Computed values

When Fe5Co3 (P4/mbm) is calculated with r2SCAN meta-GGA, the E_f is -0.18 eV/atom.

We ran r²SCAN+U on orthorhombic MgCoMnF6 (Cmmm) and found that its E_f is -3.05 eV/atom.

We ran DFT (PBEsol) on Na4Al3Si3O12(O2) (C2) and found that its E_f is -2.52 eV/atom.

We ran DFT (PBE) on rhombohedral NaPrTe2 (R-3m) and found that its E_f is -1.33 eV/atom.

When rhombohedral AgVI3 (R-3) is calculated with r²SCAN+rVV10, the E_f is -0.59 eV/atom.

We ran r2SCAN meta-GGA on monoclinic Sr2As2O3Se2 (C2/c) and found that its E_f is -1.81 eV/atom.

When monoclinic TlHgF2 (C2/m) is calculated with r²SCAN+rVV10, the E_f is -1.60 eV/atom.

We ran r²SCAN+rVV10 on orthorhombic Rb2TiN2 (Ibam) and found that its E_f is -0.85 eV/atom.

When tetragonal HfW8Ga (P4mm) is calculated with DFT (PBE), the E_f is 0.00 eV/atom.

When tetragonal CaLu3ON3 (P4/mmm) is calculated with r2SCAN meta-GGA, the E_f is -2.32 eV/atom.

When Na4TiS4 (P-421c) is calculated with r²SCAN+rVV10, the E_f is -1.44 eV/atom.

We ran r²SCAN+rVV10 on monoclinic Pb(OH)2·H2O (P21) and found that its E_f is -1.10 eV/atom.